crystal  system  theory  remark  reaction energy of the ligand's uptake [eV]
fluorinated α-Al2O3(0001) with 15.3×10¹⁴ F/cm²  reaction Al(OiPr)2* + F* + iPrOH(g) → Al(OiPr)3* + HF(g) at a top Al atom (originally bonded to 3 O and 3 F), 1.37 nm² cell  rev-vdW-DF2//r²SCAN+rVV10  not checked against measurements; a state may be metastable  1.54